DFT results

According to DFT (r2SCAN), the (010) surface of MgPd2Sn2 (Pmmn) has a surface energy σ of 0.9 J m-2.
At the DFT (PBEsol) level, the (0001) surface of CaHf3N4 (P63/mmc) shows a surface energy σ of 1.7 J m-2.
At the DFT (r2SCAN) level, the (001) surface of La2NiO4 (P42/ncm) shows a surface energy σ of 1.1 J m-2.
According to DFT (r2SCAN), the tetragonal Zn6GeSi2Se12 (103) surface (I-42m, tetragonal) has a surface energy σ of 0.3 J m-2.